Calculated properties

Q: What does optB88-vdW on rev-vdW-DF2 geometries give for an ordered monolayer of the thiol C12H26S (R-SH → RS* + H*, R = dodecyl, H* on a surface anion) on adsorbate-free hexagonal-phase La₂O₃(0001) (4.99 × 10¹⁴ molecules/cm², 2 per cell) (remark: not checked against measurements; includes a rearrangement of the surface)?
A: The reaction energy per molecule (from the uncoated surface and the gas, negative if favourable) is -1.95 eV.

Task: estimate the r2SCAN+rVV10 on rev-vdW-DF2 geometries result for an ordered monolayer of the sulfonic acid C6H6O3S (R-SO3H → RSO3* + ½ H2, R = phenyl) on clean Ru(0001) (4.54 × 10¹⁴ molecules/cm², 2 per cell) (remark: not checked against measurements).
Answer: reaction energy per molecule (from the uncoated surface and the gas, negative if favourable) -2.51 eV and work function of the uncoated surface 5.16 eV

Task: estimate the r2SCAN+rVV10 on rev-vdW-DF2 geometries result for an ordered monolayer of the phosphonic acid C12H24F3O3P (R-PO(OH)2 → RPO3H* + ½ H2, R = 12,12,12-trifluorododecyl) on pristine TiN(100) (3.74 × 10¹⁴ molecules/cm², 1 per cell) (remark: not checked against measurements).
Answer: reaction energy per molecule (from the uncoated surface and the gas, negative if favourable) -4.33 eV and work function of the uncoated surface 2.80 eV

Q: What does optB88-vdW on rev-vdW-DF2 geometries give for an ordered monolayer of the phosphonic acid C12H27O3P (R-PO(OH)2 → RPO3H* + H*, R = dodecyl, H* on a surface anion) on bare MgO(100) (3.79 molecules per nm², 1 per cell) (remark: not checked against measurements)?
A: The reaction energy per molecule (from the uncoated surface and the gas, negative if favourable) is -3.69 eV.

Task: estimate the r2SCAN+rVV10 on rev-vdW-DF2 geometries result for an ordered monolayer of the thiol C10H5F17S (R-SH → RS* + ½ H2, R = 1H,1H,2H,2H-perfluorodecyl) on clean Pt(111) (2.5 × 10¹⁴ molecules/cm², 1 per cell) (remark: not checked against measurements).
Answer: reaction energy per molecule (from the uncoated surface and the gas, negative if favourable) -2.72 eV and work function of the uncoated surface 5.84 eV

Task: estimate the rev-vdW-DF2 result for an ordered monolayer of the sulfonic acid C4H10O3S (R-SO3H → RSO3* + ½ H2, R = butyl) on clean Rh(111) (4.6 × 10¹⁴ molecules/cm², 2 per cell) (remark: not checked against measurements).
Answer: reaction energy per molecule (from the uncoated surface and the gas, negative if favourable) -1.39 eV, reaction energy per area (from the uncoated surface and the gas, negative if favourable) -6.4 eV/nm² and work function of the uncoated surface 5.46 eV

Task: estimate the r2SCAN+rVV10 on rev-vdW-DF2 geometries result for an ordered monolayer of the sulfonic acid C18H38O3S (R-SO3H → RSO3* + ½ H2, R = octadecyl) on bare NiAl(110) (3.46 molecules per nm², 2 per cell) (remark: not checked against measurements).
Answer: reaction energy per molecule (from the uncoated surface and the gas, negative if favourable) -3.29 eV and work function of the uncoated surface 4.88 eV

Task: estimate the rev-vdW-DF2 result for an ordered monolayer of the carboxylic acid C11H5F17O2 (R-COOH → RCOO* + H*, R = 1H,1H,2H,2H-perfluorodecyl, H* on a surface anion) on pristine GaN(10-10) (3.04 × 10¹⁴ molecules/cm², 1 per cell) (remark: not checked against measurements).
Answer: reaction energy per molecule (from the uncoated surface and the gas, negative if favourable) -4.19 eV and reaction energy per area (from the uncoated surface and the gas, negative if favourable) -12.7 eV/nm²